Simulation summary

- bare monoclinic HfO2(-111), O atom (bonded to C; one of 3 alike) of intact adsorbed dicobalt hexacarbonyl tert-butylacetylene, coverage 0.76 per nm²: PBEsol ΔSCF on r²SCAN+rVV10 geometries (remark: not checked against measurements; at best metastable, as a reacted form is lower; less sure, as electrons probably drifted into a level that the hole pulls down) core-level O 1s binding-energy shift (relative to O bonded to C in gaseous CCTBA) -1.36 eV
- W(001)/o-Hf0.5Zr0.5O2/W(001) capacitor with an excess of 6.0 O/nm², O atom (bonded to 2 W at 1.99 to 2.11 Å and 1 Hf at 2.04 Å; 2.9 Å from the defect's centre; 1.3 Å outside the electrode's outer plane that the polarization points away from) at N on O's site (1.3 Å outside the electrode's outer plane that the polarization points away from) in a stack: LAK ΔSCF on r²SCAN geometries (remark: atoms' shifts narrowly missed their lab check; one small model of the interface; the stack has a lower, rebuilt form) change in the same atom's O 1s binding energy on introducing the defect -0.14 eV
- amorphous phase of In-Ga-Zn-O with 3:2:1 cation stoichiometry, O atom (of a hydroxyl; neighbours Zn at 2.01 Å (which has 5 O), Zn at 2.09 Å (6 O), Zn at 2.40 Å (6 O); H at 0.965 Å; 0.97 Å from the defect) at interstitial H (charge -1; as a hydroxyl; nearest metals Zn at 2.4 Å, Zn at 2.6 Å, Ga at 2.7 Å, In at 2.7 Å and In at 3.0 Å): HSE06 ΔSCF on r²SCAN geometries (remark: a learned potential made the glass; metals trap two of the electrons, and in HSE06 such forms are almost never as stable as charge +1; includes a lasting rearrangement of the glass; without the cell's charged background, about 0.2 eV higher per unit of positive charge) ΔBE(O 1s) relative to the O mean in the defect-free film 0.58 eV
- non-crystalline HfO2 layer over a non-crystalline In3GaZn2O8 underlayer, O atom (bonded to 3 Hf at 2.04 to 2.12 Å; 1.3 Å from the defect's centre; 5.4 Å into the amorphous HfO2 from the interface) at an O vacancy (charge +2; 5.5 Å into the amorphous HfO2 from the interface) in a stack: PBEsol ΔSCF on HSE06 geometries (remark: atoms' shifts narrowly missed their lab check; one small model of the interface; includes a wider rearrangement of the stack; atoms move off their sites) EB − ⟨EB⟩ for O 1s (average taken inside the amorphous HfO2 without the defect) 0.26 eV, initial-state O 1s CLS vs. the mean line of the defect-free a-HfO2 interior 0.22 eV, final-state term in ΔEB(O 1s), taking the interior mean of the defect-free amorphous HfO2 as zero 0.04 eV
- GeO2-covered Ge(001) (model #2), O atom (bonded to 2 Ge at 1.72 to 1.81 Å with an angle of 117°; 2.5 Å from the defect's centre; 3.2 Å into the amorphous GeO2 from the interface) at an O dangling bond (backed by one Ge) (charge -1; 4.4 Å into the amorphous GeO2 from the interface) in a stack: r²SCAN ΔSCF on HSE06 geometries (remark: atoms' shifts narrowly missed their lab check; one small model of the interface) change in the same atom's O 1s binding energy on introducing the defect -1.66 eV
- hydroxylated α-Al2O3(0001) surface with 15.3 bridging OH groups per nm², O atom (in C4H10AlO4; bonded to C and Al; accepting 2 H bonds from O) of the adsorbed product of the step O-AlMe(OiPr)* + O3 → O-AlMe(OCMe2-OOOH)* (earlier: AlMe2(OiPr) monomer binds at O-H and loses Me as CH4), coverage = 0.73/nm2: PBEsol ΔSCF on r²SCAN+rVV10 geometries (remark: not checked against measurements; the product may have lower forms) O 1s binding energy shift relative to O bonded to C and Al in gas-phase AlMe2(OiPr) -1.49 eV
- monoclinic HfO2(010) sandwiched between Mo(110) electrodes, O atom (bonded to 1 Al at 1.93 Å, 2 Hf at 2.10 to 2.16 Å and 1 Mo at 2.33 Å; bonded to the added Al; 1.6 Å into the monoclinic HfO2(010) from the electrode's outer plane) at Al on Mo's site (in the electrode's outer plane) in a stack: r²SCAN ΔSCF (remark: atoms' shifts narrowly missed their lab check; one small model of the interface) change in the same atom's O 1s binding energy on introducing the defect 0.22 eV
- a-Si2N2O carrying 1.7 NH2, 3.4 OH and 3.4 NH groups per square nanometre, O atom (bonded to N and Si of the surface) of adsorbed atomic O, coverage = 0.85/nm2: PBEsol ΔSCF on r²SCAN+rVV10 geometries (remark: not checked against measurements; one small patch, and a learned potential made the glass; the surface is metastable, as it has a lower form; a bond of the surface opens) O 1s XPS peak shift in binding energy, referenced to O with 2 bonded H neighbours in H2O vapour -2.76 eV
- anatase TiO2(001) hydroxylated to 4.7 terminal OH groups/nm², O atom (in CH3O; bonded to C, and to Ti of the surface; accepting an H bond from O) of the adsorbed product of the step OH* + MeOH → OMe* + H2O, coverage = 0.78/nm2: PBEsol ΔSCF on r²SCAN+rVV10 geometries (remark: not checked against measurements; the real surface's full reconstruction is left out; the product may have lower forms) ΔBE(O 1s) vs. O bonded to H and C in MeOH(g) -2.10 eV
- gallium zinc oxide (amorphous, 1 Ga per 5 Zn), O atom (neighbours Ga at 1.80 Å (which has 4 O), Ga at 1.83 Å (4 O), Zn at 2.14 Å (3 O); 3.13 Å from the defect) at interstitial H (charge -1; as H on metal; nearest metals Zn at 1.6 Å, Zn at 1.8 Å, Zn at 3.1 Å, Zn at 3.2 Å and Ga at 3.3 Å): LAK ΔSCF on r²SCAN geometries (remark: not checked against measurements; a learned potential made the glass; usually not the lowest form at this charge; without the cell's charged background, about 0.2 eV higher per unit of positive charge) ΔBE(O 1s) relative to the O mean in the defect-free film 0.11 eV
- amorphous phase of In-Ga-Zn-O with 1:1:2 cation stoichiometry, O atom (neighbours Zn at 1.90 Å (which has 4 O), Zn at 2.02 Å (4 O), In at 2.11 Å (6 O), In at 2.20 Å (6 O)), quenched, defect-free, sample ID 7: LAK ΔSCF on r²SCAN geometries (remark: not checked against measurements; a learned potential made the glass) ΔBE(O 1s) relative to the O mean in the defect-free film -0.13 eV
- clean NiSi(010) (Pnma setting, b the shortest axis), O atom (bonded to C; O-C 1.14 Å; one of 3 alike) of intact adsorbed dicobalt hexacarbonyl tert-butylacetylene, coverage = 0.44/nm2: r²SCAN ΔSCF on r²SCAN+rVV10 geometries (remark: not checked against measurements; the thin slab distorts; the surface is metastable, as it has a lower form; partly dissociated, with a bond stretched by over 18%; a bond of the surface opens; a charge-transfer final state, so the main line may lie higher) ΔEB(O 1s) + Φ(adsorbate-free surface), relative to gaseous Co2(CO)6(HC≡CtBu), O bonded to C -2.01 eV, final-state (screening) part of the O 1s shift (relative to O bonded to C in gaseous CCTBA, after adding the adsorbate-free surface's work function) -1.83 eV
- non-crystalline Al2O3 layer over a non-crystalline In3GaZn2O8 underlayer, O atom (bonded to 2 Al at 1.77 to 1.79 Å and 1 In at 2.18 Å; 2.6 Å from the defect's centre; 2.2 Å into the amorphous Al2O3 from the interface) at an O vacancy (charge +2; 1.2 Å into the amorphous Al2O3 from the interface) in a stack: HSE06 ΔSCF (remark: atoms' shifts narrowly missed their lab check; one small model of the interface; includes a wider rearrangement of the stack) change in the same atom's O 1s binding energy on introducing the defect 0.05 eV
- amorphous phase of In-Ga-Zn-O with 1:4:1 cation stoichiometry, O atom (neighbours Ga at 1.86 Å (which has 4 O), In at 2.07 Å (5 O), In at 2.08 Å (6 O); 2.48 Å from the defect) at interstitial H (charge -1; as H on metal; nearest metals In at 1.7 Å, Ga at 2.6 Å, In at 2.7 Å, Ga at 2.8 Å and Zn at 2.8 Å): r²SCAN ΔSCF (remark: not checked against measurements; a learned potential made the glass; usually not the lowest form at this charge; without the cell's charged background, about 0.2 eV higher per unit of positive charge) ΔBE(O 1s) relative to the O mean in the defect-free film -0.23 eV
- indium zinc oxide (amorphous, 5 In per 1 Zn), O atom (neighbours In at 2.10 Å (which has 5 O), In at 2.11 Å (6 O), In at 2.19 Å (6 O); 2.38 Å from the defect) at interstitial H (charge -1; as H on metal; nearest metals In at 1.8 Å, In at 2.1 Å, In at 2.8 Å, In at 3.1 Å and In at 3.2 Å): r²SCAN ΔSCF (remark: not checked against measurements; a learned potential made the glass; usually not the lowest form at this charge; without the cell's charged background, about 0.2 eV higher per unit of positive charge) ΔBE(O 1s) relative to the O mean in the defect-free film -0.99 eV
- hexagonal La2O3 (P-3m1), Y on La's site, charge 0, atom: O with 1 Y at 2.32 Å and 3 La at 2.35 Å, 2.3 Å from the defect: HSE06 ΔSCF on r²SCAN geometries (remark: such values missed their lab check) O 1s core-level shift relative to the same site in the perfect crystal -0.01 eV, ΔEB(O 1s) relative to the perfect-crystal O site average 0.13 eV
- gallium zinc oxide (amorphous, 1 Ga per 1 Zn), O atom (of a hydroxyl; neighbours Ga at 1.86 Å (which has 4 O), Zn at 1.97 Å (4 O); H at 0.986 Å; 0.99 Å from the defect) at interstitial H (charge +1; as a hydroxyl; nearest metals Ga at 2.4 Å, Zn at 2.4 Å, Ga at 2.7 Å, Ga at 2.7 Å and Zn at 2.9 Å): HSE06 ΔSCF on r²SCAN geometries (remark: a learned potential made the glass; includes a lasting rearrangement of the glass; without the cell's charged background, about 0.2 eV higher per unit of positive charge) ΔBE(O 1s) relative to the O mean in the defect-free film 1.35 eV
- HfO2 on SiO2/Si(110), O atom (bonded to 4 Hf at 2.15 to 2.27 Å; 2.5 Å from the defect's centre; 1.3 Å into the amorphous HfO2 from the SiO2/HfO2 interface nearest the channel's upper face) at an O vacancy (charge 0; 1.0 Å into the amorphous SiO2 from the SiO2/HfO2 interface nearest the channel's upper face) in a stack: PBEsol ΔSCF on HSE06 geometries (remark: atoms' shifts narrowly missed their lab check; one small model of the interface) change in the same atom's O 1s binding energy on introducing the defect 0.07 eV, O 1s chemical shift due to initial-state effects, relative to the same atom in the defect-free system 0.16 eV, ΔEB^final(O 1s), screening term only, vs. the same atom without the defect -0.09 eV
- beta-Ga2O3 (C2/m), Be–S defect pair (Be_Ga–S_O), charge +3, on the O site with 4 Ga at 1.87 to 2.07 Å and the Ga site with 6 O at 1.94 to 2.07 Å, atom: O with 1 S at 1.59 Å and 1 Ga at 1.92 Å, 1.6 Å from the defect: HSE06 ΔSCF on r²SCAN geometries (remark: such values missed their lab check) O 1s core-level shift relative to the same site in the perfect crystal 2.98 eV, ΔEB(O 1s) relative to the perfect-crystal O site average 2.75 eV
- amorphous SiO2 between Ru(0001) electrodes with 1.1 more O per nm², O atom (bonded to 1 Nb at 1.80 Å and 1 Ru at 2.05 Å with an angle of 98°; bonded to the added Nb; 2.1 Å into the amorphous SiO2 from the electrode's outer plane) at Nb on Si's site (2.5 Å into the amorphous SiO2 from the electrode's outer plane) in a stack: LAK ΔSCF on r²SCAN geometries (remark: atoms' shifts narrowly missed their lab check; one small model of the interface; the shift's zero is unsure by a few tenths of an eV) O 1s core-level shift relative to the mean binding energy 3 to 5.5 Å from the metal in defect-free amorphous SiO2 -2.36 eV
- non-crystalline Al2O3 layer over a non-crystalline InGaZnO4 underlayer, O atom (bonded to 1 H at 0.97 Å and 2 In at 2.15 to 2.22 Å; bonded to the added H; 6.9 Å into the amorphous InGaZnO4 from the interface) at W on Ga's site with added H (charge +4; 6.7 Å into the amorphous InGaZnO4 from the interface) in a stack: HSE06 ΔSCF (remark: atoms' shifts narrowly missed their lab check; one small model of the interface; includes a wider rearrangement of the stack) EB − ⟨EB⟩ for O 1s (average taken inside the amorphous InGaZnO4 without the defect) 2.13 eV
- bare wurtzite ZnO(10-10), O atom (in C9H21O3Ti; bonded to C and Ti, and to Zn of the surface; one of 2 alike) of the adsorbed product of the step Ti(OiPr)4 → Ti(OiPr)3* + OiPr*, coverage 0.75 per nm²: PBEsol ΔSCF on r²SCAN+rVV10 geometries (remark: not checked against measurements; the product may have lower forms) ΔBE of O 1s with respect to O bonded to C and Ti in isolated gas-phase titanium tetraisopropoxide 0.14 eV
- orthorhombic-phase (100) Hf0.5Zr0.5O2 on top of a-SiO2, O atom (bonded to 2 Hf at 2.07 to 2.39 Å and 2 Zr at 2.21 to 2.26 Å; 2.3 Å from the defect's centre; 5.4 Å into the orthorhombic Hf0.5Zr0.5O2 from the interface) at an O vacancy (charge +2; 4.5 Å into the orthorhombic Hf0.5Zr0.5O2 from the interface) in a stack: r²SCAN ΔSCF on HSE06 geometries (remark: atoms' shifts narrowly missed their lab check; one small model of the interface; the alloy is an ordered stand-in) change in the same atom's O 1s binding energy on introducing the defect 0.46 eV
- amorphous phase of In-Ga-Zn-O with 2:1:3 cation stoichiometry, O atom (of a hydroxyl; neighbours Zn at 2.05 Å (which has 4 O), In at 2.16 Å (5 O), In at 2.51 Å (6 O); H at 0.988 Å; 0.99 Å from the defect) at two interstitial H from a split H2 (charge 0; as one H on metal and a hydroxyl; the metals nearest to either H are Zn at 1.7 Å, Zn at 1.8 Å, Zn at 2.2 Å, In at 2.6 Å and In at 2.8 Å): r²SCAN ΔSCF (remark: a learned potential made the glass) ΔBE(O 1s) relative to the O mean in the defect-free film 1.51 eV
- indium gallium oxide (amorphous, 1 In per 2 Ga), O atom (of those within 4 Å) whose 1s level changes most at an O vacancy (charge +2): r²SCAN ΔSCF (remark: not checked against measurements; a learned potential made the glass; without the cell's charged background, about 0.2 eV higher per unit of positive charge; some sites include a lasting rearrangement of the glass) ΔEB(O 1s) relative to the O average in the defect-free film (mean of 37 sites) 0.38 eV, O 1s chemical shift with respect to the average O 1s binding energy in the defect-free film, lowest of 37 sites -0.58 eV, O 1s BE shift vs. the defect-free film's O mean (highest of 37 sites) 1.14 eV, average O 1s chemical shift for oxygen bonded to 3 Ga (8 sites, relative to the mean oxygen binding energy in the defect-free film) 0.73 eV, O 1s core-level binding energy shift relative to the O average in the defect-free film, averaged over the 5 sites bonded to 2 In and 1 Ga -0.02 eV, O 1s core-level binding energy shift relative to the O average in the defect-free film, averaged over the 6 sites bonded to 2 In and 2 Ga 0.45 eV
- amorphous In-Ga-Zn oxide (In:Ga:Zn = 1:3:6), O atom (neighbours Ga at 1.84 Å (which has 4 O), Zn at 1.93 Å (4 O), In at 2.21 Å (6 O); 3.0 Å from the defect) at an O vacancy (charge +2; the missing O was bonded to 1 Ga and 3 Zn; nearest metals Zn at 2.0 Å, Zn at 2.0 Å, Ga at 2.2 Å, Zn at 2.8 Å and Ga at 3.0 Å): HSE06 ΔSCF on r²SCAN geometries (remark: not checked against measurements; a learned potential made the glass; includes a lasting rearrangement of the glass; without the cell's charged background, about 0.2 eV higher per unit of positive charge) ΔBE(O 1s) relative to the O mean in the defect-free film -0.44 eV
- amorphous InGaZnO4 (a-InGaZnO4), O atom (neighbours Zn at 1.88 Å (which has 4 O), Ga at 1.89 Å (5 O), Ga at 1.96 Å (5 O); 2.8 Å from the defect) at interstitial H (charge -1; as H on metal; nearest metals Zn at 1.6 Å, In at 1.9 Å, Zn at 2.5 Å, Ga at 3.5 Å and Ga at 3.5 Å): LAK ΔSCF on r²SCAN geometries (remark: not checked against measurements; a learned potential made the glass; usually not the lowest form at this charge; without the cell's charged background, about 0.2 eV higher per unit of positive charge) ΔBE(O 1s) relative to the O mean in the defect-free film -0.38 eV
- Si(110) with an overlayer of SiO2, O atom (bonded to 2 Si at 1.64 Å with an angle of 124°; 2.7 Å from the defect's centre; 3.6 Å into the amorphous SiO2 from the interface) at a Si dangling bond (backed by three O) with added OH (charge 0; 4.5 Å into the amorphous SiO2 from the interface) in a stack: HSE06 ΔSCF (remark: atoms' shifts narrowly missed their lab check; one small model of the interface) EB − ⟨EB⟩ for O 1s (average taken inside the amorphous SiO2 without the defect) 0.14 eV
- Al2O3/In0.5Ga0.5As(001) with the substrate ending in a cation plane, O atom (bonded to 3 Al at 1.70 to 1.93 Å; 5.0 Å from the defect's centre; 5.2 Å into the amorphous Al2O3 from the interface) at an O vacancy (charge 0; 0.8 Å into the amorphous Al2O3 from the interface) in a stack: HSE06 ΔSCF (remark: atoms' shifts narrowly missed their lab check; one small model of the interface; the alloy is an ordered stand-in; atoms move off their sites) EB − ⟨EB⟩ for O 1s (average taken inside the amorphous Al2O3 without the defect) -0.27 eV
- amorphous In-Ga oxide (In:Ga = 1:5), O atom (neighbours Ga at 1.84 Å (which has 5 O), Ga at 1.96 Å (5 O), Ga at 1.98 Å (5 O), Ga at 2.21 Å (5 O)), defect-free, quenched sample 8: LAK ΔSCF on r²SCAN geometries (remark: not checked against measurements; a learned potential made the glass) ΔBE(O 1s) relative to the O mean in the defect-free film -0.07 eV
- indium zinc oxide (amorphous, 1 In per 2 Zn), O atom (neighbours Zn at 1.89 Å (which has 4 O), Zn at 1.90 Å (4 O), In at 2.19 Å (5 O); 3.12 Å from the defect) at an O vacancy (charge 0; the missing O was bonded to 2 In and 2 Zn; nearest metals Zn at 1.5 Å, Zn at 1.6 Å, In at 2.3 Å, In at 2.6 Å and Zn at 2.9 Å): LAK ΔSCF on r²SCAN geometries (remark: not checked against measurements; a learned potential made the glass) ΔBE(O 1s) relative to the O mean in the defect-free film -0.02 eV
- rutile GeO2 (P42/mnm), vacancy–H defect pair (V_O–H_i), charge +1, atom: O with 3 Ge at 1.79 to 1.88 Å, 3.9 Å from the defect: HSE06 ΔSCF on r²SCAN geometries (remark: such values missed their lab check; the H fills the vacancy) ΔBE(O 1s) vs. defect-free bulk 0.80 eV